Task: estimate the transition-state theory on optB88-vdW//r2SCAN+rVV10 result for the reaction [C6H5N]H* + ZnEt2 → [C6H5N]ZnEt* + C2H6 (ZnEt2 = diethylzinc) at a full inhibitor layer of aniline (bound by aniline → C6H6N* + ½ H2; 2.6 per nm²) on bare Mo(110) (1.54 nm² cell, gas at 10 Pa) (remark: not checked against measurements; its electronic state is in doubt; with estimated vibrations).
Answer: log10 of the net turnover frequency in s⁻¹ at 150 °C, neglecting competing reactions -9.5, log10 of the net turnover frequency in s⁻¹ at 250 °C, neglecting competing reactions -7.6 and log10 of the net turnover frequency in s⁻¹ at 350 °C, neglecting competing reactions -6.4

Q: What does CCSD(T)//ωB97X-D3(BJ) give for dissociative ionization of gas-phase TaCl₅ by electron impact to give TaCl₄⁺ + Cl + 2e⁻ (remark: not checked against measurements)?
A: The thermodynamic energy threshold E_thr at 0 K is 10.74 eV.

Task: estimate the r2SCAN with semicore states result for an O atom (bonded to 1 In, 1 Ga and 1 Zn at 1.83 to 2.07 Å) (the lower in coupling of 2 such) in a-InGaZnO₄ obtained at a quenching rate of 270 K ps⁻¹ (defect-free, quenched sample 1) (remark: such values missed their lab check; a learned potential made the glass).
Answer: ¹⁷O quadrupole coupling C_Q (eQV_zz/h) -5.72 MHz

Task: estimate the HSE06 on r2SCAN geometries result for a Ga atom (bonded to 4 O; 3.80 Å from the defect) at an O vacancy holding one H (charge -1; as H on metal; the missing O was bonded to 3 Ga; nearest metals Ga at 1.6 Å, Ga at 1.8 Å, Ga at 2.1 Å, Ga at 3.4 Å and Ga at 3.4 Å) in amorphous Ga-Zn oxide (Ga:Zn = 5:1) (remark: such values missed their lab check; a learned potential made the glass; metals trap two of the electrons, and in HSE06 such forms are almost never as stable as charge +1).
Answer: ⁷¹Ga quadrupole coupling constant (C_Q) -20.4 MHz

Task: estimate the a collision-limit estimate on PBE0-D3(BJ) result for the gas-phase reaction P(NEtMe)3 → P(NEtMe)2 + NEtMe (remark: not checked against measurements).
Answer: log10 of the upper limit to the high-pressure-limit rate constant (s⁻¹) at 200 °C -8.6, log10 of the upper limit to the high-pressure-limit rate constant (s⁻¹) at 300 °C -3.4 and log10 of the upper limit to the high-pressure-limit rate constant (s⁻¹) at 400 °C 0.2

Task: estimate the r2SCAN + T-matrix and Boltzmann transport result for substitutional Zn in cubic diamond (carbon) (charge +1, 3 unpaired electrons, no free-carrier scattering, 1e20 defects/cm³) (remark: this method missed its lab check on dopants that give free carriers; leaves out scattering by the defect's spin or reorientation).
Answer: phononic thermal conductivity k_ph at 200 K 918 W/m·K, phononic thermal conductivity k_ph at 400 K 516 W/m·K and phononic thermal conductivity k_ph at 600 K 441 W/m·K

Task: estimate the HSE06 on r2SCAN+rVV10 geometries result for the (112̄0)-oriented 180° domain wall in Ga₀.₉₃₃Sc₀.₀₆₇N with the wurtzite structure (the armchair inversion boundary, one random arrangement of 240 sites) (remark: not checked against measurements).
Answer: domain wall energy density 327 mJ/m² and average Peierls-type barrier for one-step motion of a flat domain wall 299 mJ/m²

Task: estimate the r2SCAN+rVV10//rev-vdW-DF2 result for the reaction AlCpCl* → Al(Cp)* + Cl* on Al/Sc-terminated Al3Sc(111) (remark: the same calculation in rev-vdW-DF2 missed its lab check).
Answer: transition-state energy relative to the adsorbed reactant 0.15 eV

Q: What does r2SCAN-D4//PBE0-D3(BJ) give for the gas-phase reaction GeH(NMe2)3 → GeH(NMe2)2 + NMe2 (remark: not checked against measurements)?
A: The bond dissociation energy at 298 K (as an enthalpy) is 265.7 kJ/mol.

Q: What does LAK on r2SCAN geometries give for a Ga atom (bonded to 5 O; 3.82 Å from the defect) at interstitial H (charge -1; as H on metal; nearest metals Zn at 1.7 Å, Zn at 1.7 Å, Zn at 2.7 Å, In at 2.9 Å and Zn at 3.0 Å) in amorphous InGaZnO_x (In/Ga/Zn molar ratio 1/1/2) (remark: such values missed their lab check; a learned potential made the glass; usually not the lowest form at this charge)?
A: The ⁷¹Ga quadrupole coupling constant (C_Q) is 9.0 MHz.

Q: What does detailed balance with unit sticking on RPBE//rev-vdW-DF2 give for adsorbed CH₃ on Sc–Si-terminated ScSi(010) (lattice constants ordered c < a < b) (remark: the same calculation in rev-vdW-DF2 missed its lab check on binding energies; the program warned about an electronic state)?
A: The desorption rate constant at 200 °C, log10(k/s⁻¹) is -3.5, the desorption rate constant at 300 °C, log10(k/s⁻¹) is -0.2 and the desorption rate constant at 400 °C, log10(k/s⁻¹) is 2.1.

Q: What does r2SCAN+rVV10 give for the band of the symmetric C-H stretch of CH3 bonded to In (2 modes per cell) at the reacting site after the step O-H* + InMe3 → O-InMe2* + CH4 on α-cristobalite SiO2(101) with 4.9 single silanols per nm² (1.6 nm² cell) (remark: the product may have lower forms)?
A: The d_avg of the bonds involved in the stretching mode is 1.091 Å and the Cartesian interatomic force constant along the bond is 30.9 eV/Å².